Calculated properties

CsRbIn<sub>2</sub>Cl<sub>4</sub> in No. 10 by r²SCAN+rVV10 -> ΔE<sub>f</sub> -1.59 eV atom⁻¹
Y<sub>8</sub>PtTe<sub>4</sub>S<sub>3</sub> in No. 166 by r²SCAN+rVV10 -> ΔE<sub>f</sub> -1.82 eV atom⁻¹
YbNiIn<sub>4</sub> in No. 63 by r²SCAN -> ΔE<sub>f</sub> -0.40 eV atom⁻¹
BaAsF5 in P-1 by r²SCAN -> ΔE<sub>f</sub> -3.09 eV atom⁻¹